Simulation summary

HSE gives Si_i point defect near the SiO2-on-Si3N4 interface (6.6 Å into the amorphous Si3N4 from interface 2, bonded to 4 N at charge +4, bonded to 1 H + 2 N + 1 Si at charge -2) (remark: one site in one model; a metastable level; includes a wider rearrangement of the stack; the defect moves or rebonds away from this site; not converged with the cell's size; its depth differs with its charge; this method missed its lab check; includes rebonding) a vertical defect level above the valence band edge of amorphous Si3N4, charge state -1 to -2 of 4.44 eV, a lattice relaxation energy following the vertical -1 → -2 transition of 1.40 eV, a vertical defect level above the valence band edge of amorphous Si3N4, charge state -2 to -1 of 0.93 eV, a lattice relaxation energy following the vertical -2 → -1 transition of 2.10 eV and a configuration coordinate displacement ΔQ for the -1/-2 transition of 2.3 amu^½ Å.